Simulation summary

crystal, symmetry, case, functional, remark, result
Ta6MnIn, "Pm-3, no. 200", -, r²SCAN, "metallic, and in good metals electrons carry most of the heat", Pugh's ductility index (B/G) 1.80; v_l 4.62 km/s; transverse sound velocity 2.61 km/s; mean sound velocity v_m 2.90 km/s; T_Debye 331 K; theoretical minimum κ_L 0.80 W/(m·K)
MgHfPdAu, F-43m, 197Au Mössbauer spectrum, r²SCAN, -, ΔE_Q(Au) 0.00 mm/s